First-principles data

formula	symmetry	system	theory	result
2H delafossite CuYO₂	-	Ge atom occupying a Cu lattice site, 1/8 substitution	DFT-HSE06	theoretical E_gap (HOMO-LUMO) 0.935 eV; total spin magnetic moment of the cell 1 μ_B; maximum local spin moment 0.109 μ_B
Zn6Se5Te	P3m1	Cl substituting for Se (site 1 of 5), 20% Cl	DFT-PBEsol	theoretical E_gap (HOMO-LUMO) 0.000 eV
barium nickel oxide Ba₆Ni₅O₁₅	R32, No. 155	Ag atom occupying a Ni lattice site (site 2 of 3), 1/5 substitution	DFT-HSE06	theoretical E_gap (HOMO-LUMO) 1.780 eV; total spin magnetic moment of the cell 5 μ_B; maximum local spin moment 1.932 μ_B
calcium iridium oxide Ca₄IrO₆	R3̄c, No. 167	Nb atom occupying an Ir lattice site, 1/4 substitution	B1WC	theoretical E_gap (HOMO-LUMO) 0.000 eV; total spin magnetic moment of the cell 2 μ_B; maximum local spin moment 0.662 μ_B
Cs₂TeCl₄Br₂	I4/mmm, No. 139	neutral missing Cl atom, periodic cell with 36 atoms	DFT-PBEsol	theoretical E_gap (HOMO-LUMO) 0.543 eV
indium gallium antimonide InGa₅Sb₆	P1, No. 1	neutral Ga on the Sb site (site 3 of 6), periodic cell with 24 atoms	vdW-DF-cx	theoretical E_gap (HOMO-LUMO) 0.000 eV
In7GaAs5Sb3	R3m	neutral In-on-As antisite (site 2 of 5), 48-atom cell	DFT-r2SCAN	theoretical E_gap (HOMO-LUMO) 0.000 eV
In3GaAs4	Pmm2	Si substituting for In (site 2 of 2), 1 in 12	optB88-vdW	theoretical E_gap (HOMO-LUMO) 0.000 eV